Co2Ni3Zn5 (space group Cmmm), double counting: fixed, kelvin: 600 by PBEsol+DMFT at 600 K with a fixed double counting, paramagnetic → paramagnet's gap by DMFT 0.0 eV, mass enhancement by DMFT 1.9, electronic heat capacity coefficient γ by DMFT, per formula unit 34.0 mJ/(mol K²), paramagnet's largest lasting local moment along one axis by DMFT 0.6 μB, largest instantaneous local moment along one axis by DMFT 1.44 μB
Mg3MnTe4 (space group Pm) by r2SCAN+rVV10 → formation energy -0.9 eV per atom